DFT results

Cu₂Zn₂Ga (P3m1) (spin-orbit: if heavy) was studied in r²SCAN, where its r2SCAN resistivity of a square wire of width 8 nm at 300 K, including any spin-orbit correction equals 15.4 μΩ-cm.